Calculated properties

According to DFT-r2SCAN, AlAuTi4N2 [P-6m2] has an optical dielectric constant (real part, 633 nm) of 1.5 and an ε″(633 nm) of 18.
At the r²SCAN+rVV10 level, Rb2PdSe16 [P-4b2] shows a heat of formation of -0.31 eV per atom.